Calculated properties

r2SCAN meta-GGA predicts that Sc<sub>2</sub>GeN [P6<sub>3</sub>/mmc] has an a of 3.241 Å, a cell parameter along the c axis of 13.49 Å, a mass per unit volume of 4.779 g/cm³, an average distance from each atom to its closest neighbor of 2.387 Å and a shortest interatomic distance d<sub>min</sub> of 2.232 Å.

r2SCAN meta-GGA gives WTi2VC4 [R-3m] an a of 3.023 Å and a cell parameter along the c axis of 29.85 Å.

r2SCAN meta-GGA gives Ga substituting for Cd (site 1 of 2) in BeCd<sub>3</sub>Te<sub>4</sub> [I-42m] (substituted fraction x = 1/15) an a of 6.342 Å, a cell parameter along the c axis of 12.56 Å, an average bond length at the dopant site (4 nearest neighbors) of 2.851 Å and a lattice volume change on a per-atom basis of 0.050 %.

HSE06 hybrid DFT predicts that Sc substituting for Ti in MgTi<sub>2</sub>O<sub>5</sub> (magnesium dititanate) [C2/c] (substituted fraction x = 1/12) has an a of 10.04 Å, a lattice constant b of 5.124 Å, a cell parameter along the c axis of 7.044 Å, an average bond length at the dopant site (5 nearest neighbors) of 2.066 Å and a lattice volume change on a per-atom basis of 1.648 %.

r2SCAN meta-GGA gives WAlO4 [Cmmm] an a of 6.334 Å, a lattice constant b of 6.638 Å, a cell parameter along the c axis of 2.825 Å, a mass per unit volume of 7.685 g/cm³, an average distance from each atom to its closest neighbor of 1.896 Å and a shortest interatomic distance d<sub>min</sub> of 1.894 Å. When WAlO4 (C2/m) is measured, the density is 7.69 g/cm³ (single crystal).

r2SCAN meta-GGA gives Al substituting for Zn (next to 4 Hf, 4 Y and 3 Zn) in Y<sub>2</sub>Hf<sub>3</sub>Zn<sub>2</sub> [R3m] (substituted fraction x = 1/8) an a of 4.970 Å, a cell parameter along the c axis of 22.04 Å, an average bond length at the dopant site (11 nearest neighbors) of 3.120 Å and a lattice volume change on a per-atom basis of 0.341 %.

r2SCAN meta-GGA gives Ag substituting for In in Pt7In [Fm-3m] (1 in 4) an a of 7.938 Å, an average bond length at the dopant site (12 nearest neighbors) of 2.807 Å and a lattice volume change on a per-atom basis of -0.530 %.

r2SCAN meta-GGA predicts that Pt substituting for Ni (site 1 of 2) in MgNi<sub>2</sub>IrO<sub>6</sub> [R3] (substituted fraction x = 1/8) has an a of 5.060 Å, a cell parameter along the c axis of 13.66 Å, an average bond length at the dopant site (6 nearest neighbors) of 2.022 Å and a lattice volume change on a per-atom basis of 1.727 %.